{"formula": "Ga3Al3As4Sb2", "sg": "P3m1", "case": "neutral Sb interstitial, 48-atom cell", "xc": "GGA-PBEsol", "displacement d_max of the most displaced host atom [Å]": 1.685}
{"formula": "trigonal magnesium mercury zinc telluride (MgHg3Zn2Te6)", "sg": "#156", "case": "Hg_i⁰, 36 atoms/cell", "xc": "GGA-PBEsol", "displacement d_max of the most displaced host atom [Å]": 0.650}
{"formula": "Y6NiSn2", "sg": "P-62m", "case": "neutral Y vacancy (14-fold site), 27-atom cell", "xc": "GGA-PBEsol", "displacement d_max of the most displaced host atom [Å]": 0.388}
{"formula": "Zr4GaSi", "sg": "I422", "case": "neutral Zr interstitial, 24-atom cell", "xc": "r²SCAN", "displacement d_max of the most displaced host atom [Å]": 0.515}
{"formula": "hexagonal intermetallic MgAu6In", "sg": "#187", "case": "O_i⁰, 24 atoms/cell", "xc": "r²SCAN", "displacement d_max of the most displaced host atom [Å]": 0.409}
{"formula": "WB2", "sg": "R-3m", "case": "neutral B interstitial, 36-atom cell", "xc": "r²SCAN", "displacement d_max of the most displaced host atom [Å]": 0.081}
{"formula": "HfGe2Si3N8", "sg": "R-3m", "case": "neutral N interstitial, 28-atom cell", "xc": "HSE", "displacement d_max of the most displaced host atom [Å]": 0.520}
{"formula": "triclinic indium gallium aluminum arsenide (In3Ga2Al2As7)", "sg": "#1", "case": "Ga_i⁰, 28 atoms/cell", "xc": "r²SCAN", "displacement d_max of the most displaced host atom [Å]": 0.132}
{"formula": "orthorhombic intermetallic La5Ru2Zn", "sg": "#69", "case": "N_i⁰, 32 atoms/cell", "xc": "r²SCAN", "displacement d_max of the most displaced host atom [Å]": 0.348}
{"formula": "monoclinic CrPO5", "sg": "#9", "case": "P_Cr⁰, 28 atoms/cell", "xc": "r²SCAN", "displacement d_max of the most displaced host atom [Å]": 0.281}
{"formula": "W2TiVO8", "sg": "Imm2", "case": "neutral O interstitial, 36-atom cell", "xc": "r²SCAN", "displacement d_max of the most displaced host atom [Å]": 0.720}
{"formula": "rhombohedral Sr3Sb2S4Te2", "sg": "#166", "case": "Te_i⁰, 33 atoms/cell", "xc": "r2SCAN+D3(BJ)", "displacement d_max of the most displaced host atom [Å]": 1.093}
{"formula": "rhombohedral La8Ir3Te4Se", "sg": "#166", "case": "La_i⁰, 32 atoms/cell", "xc": "r²SCAN", "displacement d_max of the most displaced host atom [Å]": 0.392}
{"formula": "monoclinic strontium copper nickel fluoride (SrCuNiF6)", "sg": "#5", "case": "Cu_i⁰, 27 atoms/cell", "xc": "r²SCAN", "remark": "doubtful: the result may have an error that comes from the set-up or the analysis", "displacement d_max of the most displaced host atom [Å]": 2.026}
{"formula": "tetragonal rubidium cadmium tin telluride (Rb2CdSnTe4)", "sg": "#121", "case": "F_i⁰, 32 atoms/cell", "xc": "r²SCAN", "displacement d_max of the most displaced host atom [Å]": 1.107}
{"formula": "tetragonal intermetallic Sc3Ir2Sn", "sg": "#123", "case": "O_i⁰, 24 atoms/cell", "xc": "r²SCAN", "displacement d_max of the most displaced host atom [Å]": 0.434}